DFT results

m-hafnium dioxide, In_Hf–F_O center, ground-state configuration in each charge state / DD-r2SCAN (remark: not checked against measurements) / relaxation volume for q = -2, EF at the VBM: 9.3 Å3 / defect relaxation volume in charge state -2 at EF = E_CBM: 6.8 Å3 / ∂E^f/∂ε_biax, (001) plane, tensile ε > 0, q = -2, EF = VBM: -7 meV/% / slope of defect formation energy vs. tensile strain, uniaxial stress along [100], charge -2, Fermi level at the valence band edge: -58 meV/%
Pd2Si (P-62m), Fe2P-type structure, in shear on (11-20) along [0001], other stresses relaxed / RPBE / shear stress based on instantaneous area at a shear strain γ of 21%: 9.12 GPa
reaction Ru(Me-amd)2(CO)2* → Ru(Me-amd)(CO)2* + Me-amd* on Ru(10-15) precovered with 23.6 B per nm², 1.69 nm² cell, Me-amd: N,N'-dimethylacetamidinate / r2SCAN+rVV10//rev-vdW-DF2 (remark: the same calculation in rev-vdW-DF2 missed its lab check on clean surfaces' barriers; the search may have missed a lower arrangement of the layer; the barrier may be too low, as DFT didn't follow the whole path) / activation energy from the adsorbed reactant: 1.39 eV / reverse activation energy relative to the separately adsorbed products: 5.82 eV / TS energy vs. gas-phase reactant: -2.24 eV
glassy Sc2O3, one H2 molecule, at one cell's bottleneck, in a ring of 3 Sc and 3 O atoms, centred 1.8 Å from the nearest atom of the undisturbed glass, closest contact H to Sc 1.94 Å / PBE0-D3(BJ) on r2SCAN+rVV10 geometries (remark: not checked against measurements; a learned potential made the glass; for the intact gas, which may also react with the glass) / permeation barrier (highest point on the lowest-barrier path through the glass, relative to the free gas): 1.83 eV / energy barrier for diffusion along the easiest path through the glass (highest point minus lowest-energy site): 1.79 eV
amorphous multicomponent oxide with In, Ga and Zn cations in a mole ratio of 3:1:1, Ga atom (with a share of the trapped electrons; neighbours O at 1.92, 1.94 and 2.04 Å; nearest metal In at 2.76 Å; 1.43 Å from the defect) at an O vacancy with one H 2.8 Å away (charge -1; as H on metal; the missing O was bonded to 3 In and 1 Ga; the metals nearest to the vacant site are Ga at 1.4 Å, In at 2.0 Å, In at 2.5 Å, In at 3.6 Å and Ga at 3.9 Å) / HSE06 ΔSCF on r2SCAN geometries (remark: not checked against measurements; a learned potential made the glass; metals trap two of the electrons, and in HSE06 such forms are almost never as stable as charge +1; without the cell's charged background, about 0.2 eV higher per unit of positive charge) / XPS chemical shift ΔEb of the Ga 2p level relative to its mean in the defect-free film: -0.06 eV
otherwise H-terminated Ge(001)-2×1 with −1.5% in-plane strain, reaction Cl* + H* → HCl(g) (recombinative desorption) at neighbouring atoms of two dimers in one row (Ge-Cl and Ge-H), 2.48 nm² surface cell / rev-vdW-DF2//r2SCAN+rVV10 (remark: r2SCAN+rVV10 missed its lab check on barriers; no saddle was found) / ΔE‡: 1.91 eV / overall energy barrier including desorption (largest rise from any state to a later one): 1.91 eV
interstitially incorporated Ti in amorphous Si4O5N2, 0 charge state, average over supercells / DFT (r2SCAN) (remark: not checked against measurements; a learned potential made the glass; an electronic state is unsure) / overall barrier to travel 10 Å from the most stable position: 2.98 eV
monocation [PbBr(H2O)4]⁺ in water solution, roughly square pyramidal, singlet / B3LYP-D4/C-PCM with no outer waters / harmonic frequency of the highest-energy normal mode: 3834 cm-1